## penetration of atomic phosphorus into the silicon-terminated (011) surface of PtSi, in the b < a < c setting, P surface density 1.3 atoms/nm², from the most stable site in the top 2.37 Å to the most stable site 2.37 to 4.73 Å below the surface
BEEF-vdW on rescaled rev-vdW-DF2 geometries results
remark: not checked against measurements; metastable, as a structure with a displaced host atom lies over 1 eV lower; the saddle leads to a state with a displaced host atom; not the effective barrier, as the route passes a lower minimum that would trap the atom
E_TS − E_IS without zero-point energy: 1.77 eV

## outward diffusion of O at the Si-terminated hexagonal MoSi2(10-11) surface, absorbed O (up to 2.15 Å deep) to adsorbed, each in its lowest-energy site, 1.4 atoms/nm²
r2SCAN+rVV10 on rescaled rev-vdW-DF2 geometries results
remark: not checked against measurements; a host atom moved far off its site; the saddle leads to a state with a displaced host atom; not the effective barrier, as the route passes a lower minimum that would trap the atom
E_TS − E_IS without zero-point energy: 0.08 eV

## oxygen diffusion from below toward the Pt(111) surface, least strongly bound atom of the O adlayer (14.8 nm⁻², 7 per cell), from its lowest-energy site within 2.15 Å below the surface to its lowest-energy adsorption site, other adatoms remaining on the surface
r2SCAN+rVV10 on rescaled rev-vdW-DF2 geometries results
remark: not checked against measurements; a host atom moved far off its site; metastable, as a structure with a displaced host atom lies lower; the saddle leads to a state with a displaced host atom; not the effective barrier, as the route passes a lower minimum that would trap the atom
E_TS − E_IS without zero-point energy: 1.51 eV

## O diffusion toward the bulk at the Rh(100) surface, 1.7 × 10¹⁴ O atoms/cm², migration from the most favorable site no deeper than 2.15 Å to the most favorable one 2.15–4.3 Å deep
BEEF-vdW on rescaled rev-vdW-DF2 geometries results
remark: not checked against measurements; the saddle leads to a state with a displaced host atom; not the effective barrier, as the route passes a lower minimum that would trap the atom
E_TS − E_IS without zero-point energy: 2.14 eV